{"formula": "Hf3ZnN", "sg": "Cmcm", "case": "(011) surface", "xc": "DFT-r2SCAN", "surface energy [J m-2]": 2.09}
{"formula": "La₅AuTe₄(310)", "sg": "I4/m", "xc": "r²SCAN+rVV10", "surface energy [J m-2]": 0.67}
{"formula": "YSi₂(010)", "sg": "Cmcm", "xc": "DFT-r2SCAN", "surface energy [J m-2]": 0.94}
{"formula": "zeta-Ti₄N₃(101̄4)", "xc": "DFT-r2SCAN", "surface energy [J m-2]": 2.20}
{"formula": "CaMg14FeO16", "sg": "Pmmm", "case": "(010) surface", "xc": "r²SCAN+U+rVV10", "surface energy [J m-2]": 1.10}
{"formula": "UHf₄C₅(101̄7)", "sg": "R3̄m", "xc": "DFT-r2SCAN", "surface energy [J m-2]": 2.18}
{"formula": "V₂₀RuSi₄C₇(110)", "sg": "Cmm2", "xc": "DFT-r2SCAN", "surface energy [J m-2]": 2.61}
{"formula": "Os₂NbGa(111)", "sg": "Fm3̄m", "xc": "DFT-r2SCAN", "surface energy [J m-2]": 3.24}
{"formula": "Ta₂Cu(312)", "sg": "I4/mcm", "xc": "DFT-r2SCAN", "surface energy [J m-2]": 2.73}
{"formula": "MgBeSn₂P₄(100)", "sg": "I4̄", "xc": "r²SCAN+rVV10", "surface energy [J m-2]": 1.07}
{"formula": "Ni15CuSi24", "sg": "P3m1", "case": "(01-11) surface, no spin", "xc": "DFT-r2SCAN", "surface energy [J m-2]": 1.78}
{"formula": "RhPt₃Si₈(221)", "sg": "Pm3̄m", "xc": "DFT-r2SCAN", "surface energy [J m-2]": 1.10}
{"formula": "Y₂SiP(010)", "sg": "Cmcm", "xc": "r²SCAN+rVV10", "surface energy [J m-2]": 1.16}
{"formula": "Nb₂Fe₃Al(202̄1)", "sg": "P6₃/mmc", "xc": "DFT-r2SCAN", "surface energy [J m-2]": 2.57}
{"formula": "Sr₃Ga₂As₄(010)", "sg": "C2/c", "xc": "r²SCAN+rVV10", "surface energy [J m-2]": 0.65}
{"formula": "Zr₄CuO₂(001)", "sg": "Cmcm", "xc": "DFT-r2SCAN", "surface energy [J m-2]": 1.60}
{"formula": "Zr₅Sn₃C(213̄0)", "sg": "P6₃/mcm", "xc": "DFT-PBEsol", "surface energy [J m-2]": 1.65}
{"formula": "TaNi2Te2", "sg": "Pnma", "case": "(001) surface, no spin", "xc": "r²SCAN+rVV10", "surface energy [J m-2]": 0.19}
{"formula": "AgBiOTe(102)", "sg": "P4/nmm", "xc": "DFT-r2SCAN", "surface energy [J m-2]": 0.40}
{"formula": "Sr₃(AsO₄)₂(112̄0)", "sg": "R3̄m", "xc": "DFT-r2SCAN", "surface energy [J m-2]": 0.78}
{"formula": "Ga(IO₃)₃(112̄1)", "sg": "P6₃", "xc": "DFT-r2SCAN", "surface energy [J m-2]": 0.59}
{"formula": "BaPt₂Ga₃(110)", "sg": "Cmcm", "xc": "DFT-r2SCAN", "surface energy [J m-2]": 0.80}
{"formula": "BaMg₂N₂(101̄2)", "sg": "P3̄m1", "xc": "DFT-r2SCAN", "surface energy [J m-2]": 0.67}
{"formula": "Zr₂PdGa₃(010)", "sg": "Cm", "xc": "DFT-r2SCAN", "surface energy [J m-2]": 1.67}